Calculations on GaHf3 (Cmcm) with r2SCAN yield a real permittivity ε′ at 633 nm of 2.4 and an ε″(633 nm) of 23.
With r2SCAN, we obtain for EuFeOsP2 (I-4m2) a theoretical band gap Eg of 0.00 eV.
With r2SCAN, we obtain for Cu6FeGeS8 (F-43m) an average Bader volume of Cu of 13.0 Å3, an average Bader volume of Fe of 11.7 Å3, an average Bader volume of Ge of 13.2 Å3 and an average Bader volume of S of 22.7 Å3.
With r2SCAN, we obtain for EuN2Ti (Pmmn) a magnetic polarization J of 1.46 T and a spin polarisation P(EF) of 81 %.
With r2SCAN, we obtain for Al3Na7O8 (P-1) a stiffness coefficient c24 of 9.0 GPa, a stiffness coefficient c25 of 5.1 GPa, a stiffness coefficient c26 of 4.6 GPa, a stiffness coefficient c34 of -4.6 GPa, a stiffness coefficient c35 of 13.8 GPa and a stiffness coefficient c36 of 1.6 GPa.
Calculations on C6H22Cl4N2Sn (P-1) with r²SCAN+rVV10 yield a formation energy of -0.40 eV per atom.
With r2SCAN, we obtain for Ga3InO6 (P-1) an average In Bader charge of 1.99 e, an average Ga Bader charge of 1.97 e and an average O Bader charge of -1.32 e.
With r²SCAN+rVV10, we obtain for Bi3OTe3 (P63/m) a λ_dip (reflectance) of 660 nm and a reflectance at the dip of 55 %.
With r²SCAN + SOC, we obtain for Sr4Bi2O9 (P21/c) a spin-splitting energy ΔE (VB) of 0.00 meV, a coefficient α of the SOC-induced valence-band spin splitting of 0.00 eV Å, a SOC-induced conduction-band spin splitting of 0.00 meV and a conduction-band spin-splitting constant α of 0.00 eV Å.
With HSE06, we obtain for Ca2Cr2O5 (Ima2) a theoretical minimum direct band gap of 2.48 eV.
When Ca2SnO4 (Pbam) is measured, the band gap is 5.05 eV. Calculations on Ca2SnO4 (Pbam) with GW (G0W0@r²SCAN) yield a theoretical band gap Eg of 5.17 eV.
With r²SCAN+rVV10, we obtain for BaCaIr2Si2 (P4mm) (remark: metallic, and in good metals electrons carry most of the heat) a bulk-to-shear modulus ratio of 1.23, a speed of sound (longitudinal) of 3.60 km s⁻¹, a transverse elastic wave velocity vt of 2.25 km s⁻¹, a vm of 2.48 km s⁻¹, a Debye temperature of 258 K and a κph,min of 0.55 W m-1 K-1.